Calculated properties

- (001) monoclinic SrOsO$_{3}$ surface (C2/m, No. 12), 16.4 Å thick layer: MS-B86bl ionisation energy 3.9 eV
- (100) tetragonal ordered CdSn$_{0.5}$Ge$_{0.5}$As$_{2}$ surface (I$\bar{4}$, No. 82), 6.0 Å thick layer: DFT-PBEsol ionisation energy 4.7 eV
- AgHg2BSe4 (I-4), (100) surface, 8.6 Å film: DFT (r2SCAN) ionisation energy 5.1 eV
- (100) monoclinic Cs$_{2}$PbBr$_{4}$ surface (C2/m, No. 12), 18.7 Å thick layer: hybrid DFT (HSE06) ionisation energy 5.9 eV
- (11$\bar{2}$0) rhombohedral YInSe$_{3}$ surface (R3c, No. 161), 14.1 Å thick layer: TASK ionisation energy 6.1 eV
- (010) monoclinic InGa$_{4}$NAs$_{4}$ surface (Cm, No. 8), 5.9 Å thick layer: optB88-vdW ionisation energy 5.4 eV
- CaMgGe (Pnma), (001) surface, 16.6 Å film: HSEsol+SOC ionisation energy 2.6 eV
- (100) tetragonal RbKCdO$_{2}$ surface (I4mm, No. 107), 8.0 Å thick layer: DFT-PBEsol ionisation energy 2.9 eV
- ordered AuBr$_{0.5}$I$_{0.5}$, chlorine-on-iodine substitution (Cl$_{\mathrm{I}}$) in a sheet, on 1 of 9 sublattice sites: vdW-DF-cx (remark: doubtful) ionisation energy 4.8 eV
- LuTeH (P-6m2), (11-20) surface, 5.8 Å film: hybrid DFT (HSE06) ionisation energy 4.9 eV
- GaAl2P3 (C2221), (110) surface, 15.5 Å film: hybrid DFT (HSE06) ionisation energy 6.0 eV
- hexagonal scandium monoantimonide (ScSb) (P6$_{3}$/mmc, No. 194), (11$\bar{2}$0) surface, 6.1 Å thick layer: hybrid DFT (HSE06) (remark: doubtful: this k-mesh is coarse for a metal) ionisation energy 4.4 eV
- Ba2SnTe3 (C2/c), (001) surface, 4.5 Å film: hybrid DFT (HSE06) ionisation energy 4.2 eV
- ScSe2 (P-1), sheet, 3 layers: SCAN+rVV10 ionisation energy 6.3 eV
- AuBa2N(11-20) (No. 160), 7.9 Å thick film: r2SCAN+D4 ionisation energy 2.5 eV
- (110) orthorhombic SrScCuTe$_{3}$ surface (Cmcm, No. 63), 12.1 Å thick layer: GAM ionisation energy 4.4 eV
- (010) monoclinic Na$_{2}$CuF$_{4}$ surface (P2$_{1}$/c, No. 14), 13.8 Å thick layer: DFT-PBEsol ionisation energy 5.3 eV
- (100) tetragonal Mg$_{2}$AuGaSe$_{4}$ surface (I$\bar{4}$2m, No. 121), 5.9 Å thick layer: DFT-PBEsol ionisation energy 5.9 eV
- orthorhombic Sn$_{2}$ZnO$_{3}$ (Pmmn, No. 59), ultrathin sheet, 2-layer slab: rVV10 ionisation energy 4.6 eV
- (11$\bar{2}$0) rhombohedral LaAuO surface (R$\bar{3}$m, No. 166), 8.1 Å thick layer: vdW-DF2 ionisation energy 3.9 eV
- (100) orthorhombic ordered Mg$_{0.2}$Zn$_{0.8}$S$_{0.8}$Se$_{0.2}$ surface (Imm2, No. 44), 5.8 Å thick layer: DFT (r2SCAN) ionisation energy 5.9 eV
- (100) tetragonal PbSnSe$_{2}$ surface (P4/nmm, No. 129), 4.4 Å thick layer: rev-vdW-DF2 ionisation energy 4.8 eV
- (010) orthorhombic Sr$_{3}$SSe$_{2}$ surface (Immm, No. 71), 6.1 Å thick layer: v2-sregTM ionisation energy 4.7 eV
- monoclinic ScBi$_{2}$SbSe$_{6}$ (Cm, No. 8), ultrathin sheet, 1 monolayer: HISS (remark: doubtful) ionisation energy 6.2 eV
- rhombohedral Sn$_{2}$PtS$_{6}$ (R$\bar{3}$, No. 148), ultrathin sheet, 2-layer slab: HSE06+D3 ionisation energy 7.3 eV
- InBiO4 (Cmmm), (010) surface, 10.6 Å film: v2-sregTM ionisation energy 7.5 eV
- (11$\bar{2}$0) trigonal ZnHfN$_{2}$ surface (P3m1, No. 156), 6.5 Å thick layer: HSE12 ionisation energy 5.1 eV
- (010) monoclinic Ca$_{5}$MnP$_{4}$ surface (Cm, No. 8), 6.1 Å thick layer: r2SCAN+rVV10 (remark: not the ground state) ionisation energy 3.4 eV
- ZnPS$_{3}$, ultrathin sheet: DFT (r2SCAN) ionisation energy 6.7 eV
- monoclinic trilithium tantalate (Li$_{3}$TaO$_{4}$) (C2/m, No. 12), (010) surface, 7.6 Å thick layer: HISS+SOC ionisation energy 8.6 eV
- Ti2GeO6 (P42/mnm), (001) surface, 17.6 Å film: r2SCAN+D3(BJ)-ATM ionisation energy 6.2 eV
- CoAs2O6 (P-31m), (11-20) surface, 4.8 Å film: HISS (remark: not the ground state) ionisation energy 9.5 eV